Within optB88-vdW, CaRuO4 (I41/a) (+1% biaxial strain in the (001) plane) is found to have a largest atomic spin magnetic moment of 0.961 Bohr magnetons.
Within B3PW91, Mg3Mn2HgS6 (P3m1) (remark: not the ground state) is found to have a largest atomic spin magnetic moment of 4.496 Bohr magnetons.
monoclinic MgCdVO4 (Cm) was studied in revPBE0, where its largest atomic spin magnetic moment equals 0.849 Bohr magnetons.
hexagonal NiCN2 (P-6m2) (P = 4 GPa) was studied in B3LYP, where its largest atomic spin magnetic moment equals 1.495 Bohr magnetons.
Within DD-RSH-CAM, orthorhombic Sc3VO4Br4 (Fmm2) (P = 1.5 GPa) is found to have a largest atomic spin magnetic moment of 1.695 Bohr magnetons.
tetragonal AgCuAsO4 (I-4) ([100], [001] shear strain component = +3%) was studied in HSE, where its largest atomic spin magnetic moment equals 0.788 Bohr magnetons, its E_strained − E_unstrained equals 0.787 meV per atom and its shear stress τ equals 0.581 GPa.
Within r²SCAN, Fr2MoCuI6 (Fm-3m) (at 1.5 GPa) (remark: not the ground state) is found to have a largest atomic spin magnetic moment of 2.555 Bohr magnetons.
Within rev-vdW-DF2, orthorhombic Ag2FeSiS4 (Fmm2) is found to have a largest atomic spin magnetic moment of 3.059 Bohr magnetons.